bare m-ZrO2(-111) with adsorbed Cr(CO)6 (molecular adsorption, coverage 0.75 nm⁻²) was studied in r2SCAN+rVV10, where its surface preparation energy (distortion to the adsorption geometry) equals 1.62 eV, its deformation energy of the adsorbate equals 2.24 eV, its adsorbate-surface interaction energy relative to the deformed fragments equals -5.34 eV and its nonlocal vdW term of the adsorption energy equals -0.62 eV.
Within r2SCAN+rVV10, Hf(NEtMe)4 adsorbed on chlorinated monoclinic HfO2(-111), with 2.3 terminal Cl and 6.9 bridging Cl per nm² (molecular adsorption, coverage 0.76 nm⁻²) is found to have a surface preparation energy (distortion to the adsorption geometry) of 0.01 eV, a deformation energy of the adsorbate of 0.09 eV, an adsorbate-surface interaction energy relative to the deformed fragments of -0.94 eV and a nonlocal vdW term of the adsorption energy of -0.73 eV.